DFT results

B3LYP-D4/C-PCM gives the second transition state in the aqueous cleavage of the In-N bond of [In(OH)3-NH2]⁻ (a cluster model of InN in an alkali) by H3PO4 (3 further explicit waters, etchant at 1 mol/L, a path on which the metal first binds the new group; at this point: In-N breaks) a In-N distance (bond to the leaving group) of 3.089 Å and a magnitude of the imaginary frequency of 121 cm-1.
B3LYP-D4/C-PCM predicts that the third transition state of the In-N bond rupture mechanism in the wet etching of InN by aqueous HF2⁻ (cluster model In(OH)F(H2O)-NHIn(OH)2(H2O)) (3 further explicit waters, etchant at 1 mol/L, a path on which the metal first binds the new group; at this point: In-N breaks) has a In-N distance (bond to the leaving group) of 3.068 Å and a magnitude of the imaginary frequency of 113 cm-1.